DFT results

r²SCAN with spin-orbit coupling gives Ga3AsS3 (Pmn21) a spin splitting at the valence edge in r2SCAN of 2 meV, a Rashba coefficient of the valence edge in r2SCAN of 0.21 eV Å, a share of the valence edge's spins on one axis in r2SCAN of 100 %, an overall share of the valence edge's spins on one axis in r2SCAN of 100 % and a spin splitting at the conduction edge in r2SCAN of 0.000 meV.